First-principles data

formula, space group, system, functional, remark, result
HfV2Ga4, I4/mmm, "neutral V-on-Hf antisite, 28-atom cell", r²SCAN, -, spin polarisation near the Fermi level 7.86 %
Fe3Ge, Pm-3m, -, GGA-PBEsol, doubtful, spin polarisation near the Fermi level -54.30 %
tetragonal Ni8Ge, "I4/mmm, No. 139", -, GGA-PBEsol, "doubtful: the average over energy may be far from the value at the Fermi level itself, and can even change the other way", spin polarisation near the Fermi level -30.90 %
Ti2Co3Ni, R-3m, "Ta substituting for Ti, 1 in 8", HSE, -, spin polarisation near the Fermi level -16.42 %; net spin moment of the cell 10.22 μB; largest spin moment on one atom 1.990 μB
MnCo2Ge, Fm-3m, "Fe substituting for Mn, 1 in 8", SOGGA, "doubtful: the average over energy may be far from the value at the Fermi level itself, and can even change the other way", spin polarisation near the Fermi level 46.64 %
rhombohedral Ti3CoS6, "R-3, No. 148", "neutral missing Ti atom (site 1 of 2), 30-atom cell", GGA-PBEsol, doubtful, spin polarisation near the Fermi level -0.21 %; net spin moment of the cell 0.238 μB
CrTi3TaC5, R3m, "W substituting for Cr, 1 in 4", GGA-PBEsol, -, spin polarisation near the Fermi level 19.00 %
trigonal Fe5Sn, "P-3m1, No. 164", "(10-10) facet, 3.5 Å film", DFT-LDA, doubtful, spin polarisation near the Fermi level -55.31 %
rhombohedral Pd2NiAu, "R-3m, No. 166", "(11-20) facet, 9.6 Å film", r²SCAN, doubtful, spin polarisation near the Fermi level -50.66 %
MgRuO4, -, "(001) film, about 10 Å thick (on the ordered crystal's own axes), with Se for the outermost O", BLYP, -, spin polarisation near the Fermi level 1.16 %; largest spin moment on one atom 0.470 μB
HfCrAl4, Pmma, "(001) surface, 6.6 Å film", HSE12, doubtful, spin polarisation near the Fermi level -8.49 %
tetragonal VTe4, "P4/nbm, No. 125", "freestanding sheet, 1 layer", r2SCAN+D3(BJ), doubtful, spin polarisation near the Fermi level 30.92 %